DFT results

formation of RuH2(PF3)3* and PF3* from RuH2(PF3)4* on ruthenium (0001) precovered with CO at an areal density of 5.7 × 10¹⁴ cm⁻², slab area 1.59 × 10⁻¹⁴ cm² per cell
functional: r2SCAN+rVV10//rev-vdW-DF2
remark: the same calculation in rev-vdW-DF2 missed its lab check on clean surfaces' barriers; it may split as it lands; further bonds break past the saddle
activation barrier from the adsorbed reactant: 0.03 eV

the reaction CH3Cl* → CH3* + Cl* on Mo(110)
functional: rev-vdW-DF2
remark: this method missed its lab check
activation barrier from the adsorbed reactant: 0.27 eV
energy of the transition state relative to the gas-phase reactant: -0.44 eV